Computed values

Mg on Ga's site next to interstitial Be in wurtzite GaN (space group P63mc) (charge +1, atom: Be with 3 N at 1.66 to 1.71 Å, 1 Mg at 2.26 Å and 4 Ga at 2.26 to 2.60 Å, part of the defect) was studied in PBEsol ΔSCF on r2SCAN geometries (remark: such values missed their lab check, which had only other elements), where its Be 1s core-level binding energy shift relative to substitutional Be on the Ga site in charge state -1 equals 2.06 eV.